Si(100) 2×1 with both atoms of every dimer bearing one Cl, etch step (*Ge)(*Si)(*SiCl)SiCl + HCl(g) → (*Ge)(*Si)SiCl2 + *SiHCl (HCl breaking the Si-Si dimer bond; Ge in place of one of the site's Si neighbours), A = 1.18 nm² per surface cell by HSE06-D3(BJ)//r2SCAN+rVV10 (remark: r2SCAN+rVV10 missed its lab check on barriers; a lower path may exist) => intrinsic activation energy (relative to the adsorbed reactant) 1.84 eV, energy of the transition state relative to the isolated reactants 1.67 eV, backward reaction barrier 1.79 eV, overall barrier (largest rise from any state to a later one) 1.84 eV
amorphous SiO2 with 4.1×10¹⁴ OH/cm², reaction OH* + OctSH → C8H17S* + H2O (OctSH = 1-octanethiol), slab cell with a surface area of 2.90 nm² by HSE06-D3(BJ)//r2SCAN+rVV10 (remark: r2SCAN+rVV10 missed its lab check on barriers; one patch of a glass that a learned potential made; the slab has a lower form) => Ea from the adsorbed state 1.82 eV, apparent barrier (transition state vs. separated reactants) 0.64 eV
Si0.5Ge0.5(100)-(2×1) surface, each dimer atom capped by one F, etch step (*Ge)2GeF2 → the surface without it + GeF2(g) (GeF2 leaving; once the site has reacted with 1 F2), A = 1.22 nm² per surface cell by rev-vdW-DF2//r2SCAN+rVV10 (remark: r2SCAN+rVV10 missed its lab check on barriers; one random arrangement of the alloy) => E_act 0.90 eV, reverse reaction barrier with an intermediate as the initial state 0.60 eV, overall energy barrier, desorption included (largest energy rise from any state to any later state) 1.45 eV
NH2/NH-terminated amorphous Si3N4 (4.3 NH2/nm², 4.3 NH/nm²), reaction N-H* + Hf(OiPr)4 → N-Hf(OiPr)3* + iPrOH (Hf(OiPr)4 = tetraisopropoxohafnium) at a full inhibitor layer of acetic acid (bound by AcOH + NH2* → C2H3O2* + NH3; 4.3 per nm²), less one molecule per cell,, slab cell with a surface area of 1.16 nm² by r2SCAN+rVV10 (remark: not checked against measurements; crowded by its periodic images; its edge-sharing tetrahedra may be unusually reactive; one patch of a glass that a learned potential made; the slab has a lower form) => Ea from the adsorbed state 1.10 eV
H-passivated Ge(110), reaction AsH3(g) + H* → AsH2* + H2(g) (exchange with a surface group; the two bonds swap partners) at a surface Ge atom, lateral cell area of 1.36 nm² by HSE06-D3(BJ)//r2SCAN+rVV10 (remark: not checked against measurements) => activation barrier from the adsorbed state 1.92 eV, apparent activation energy (TS relative to the separated reactants) 1.70 eV, reverse barrier from the adsorbed products 2.36 eV, overall activation energy, largest rise from any state to a later one, with desorption included 1.92 eV